{"compound": "β-lanthanum scandium borate", "space_group": "#155", "method": "r2SCAN", "formation energy per atom [eV atom⁻¹]": -3.19}
{"compound": "orthorhombic K₃HF₂", "space_group": "#71", "method": "r2SCAN", "formation energy per atom [eV atom⁻¹]": -2.04}
{"compound": "tetragonal Mn₂NiP", "space_group": "#82", "method": "r2SCAN", "formation energy per atom [eV atom⁻¹]": -0.47}
{"compound": "orthorhombic LiYbAs", "space_group": "#62", "method": "r2SCAN", "formation energy per atom [eV atom⁻¹]": -1.20}
{"compound": "cubic Sc₆Al₂CO", "space_group": "#225", "method": "r2SCAN", "formation energy per atom [eV atom⁻¹]": -1.17}
{"compound": "monoclinic CuMn₅O₁₂", "space_group": "#12", "method": "r2SCAN+U+rVV10", "formation energy per atom [eV atom⁻¹]": -1.51}
{"compound": "hexagonal TiNiGa", "space_group": "#187", "method": "r2SCAN", "formation energy per atom [eV atom⁻¹]": -0.51}
{"compound": "tetragonal CaPd₂Zn₄", "space_group": "#136", "method": "r2SCAN", "formation energy per atom [eV atom⁻¹]": -0.51}
{"compound": "triclinic C₁₅H₁₇N₃O₄", "space_group": "#2", "method": "r2SCAN+rVV10", "formation energy per atom [eV atom⁻¹]": -0.25}
{"compound": "triclinic C₁₈H₂₈N₂O₂", "space_group": "#2", "method": "r2SCAN+rVV10", "formation energy per atom [eV atom⁻¹]": -0.18}
{"compound": "Ca4RhSn8", "space_group": "Pmm2", "method": "r2SCAN", "formation energy per atom [eV atom⁻¹]": -0.49}
{"compound": "hexagonal La₅B₃O₁₃", "space_group": "#176", "method": "r2SCAN", "formation energy per atom [eV atom⁻¹]": -3.18}